Calculated properties

1. Al3BN2P2 (P-4m2, tetragonal): GGA-PBEsol Debye temperature ΘD from the average sound velocity 792.3 K
2. K3Li2I5 (Imm2, orthorhombic): GGA-PBEsol Debye temperature ΘD from the average sound velocity 120.1 K
3. PbPdPt2O6 (Cmmm): GGA-PBEsol Debye temperature ΘD from the average sound velocity 327.9 K
4. Cs2InAs (Amm2, orthorhombic): GGA-PBEsol Debye temperature ΘD from the average sound velocity 94.91 K